{"compound": "Ti2AgIn", "space_group": "P4mm", "system": "(110) surface, 9.3 Å film", "method": "DFT-LDA", "mean nearest-neighbour (NN) spacing [Å]": 2.671, "slab thickness between the outermost nuclei [Å]": 7.811, "minimum interatomic distance [Å]": 2.559}
{"compound": "4H-germanium", "system": "(10-10) slab, 13.9 Å film, hydrogen-capped", "method": "PET-MAD-S 1.6+D3(BJ) (machine-learned potential)", "excess energy per unit surface area vs. the bulk and free H2 molecules [J m⁻²]": 0.489}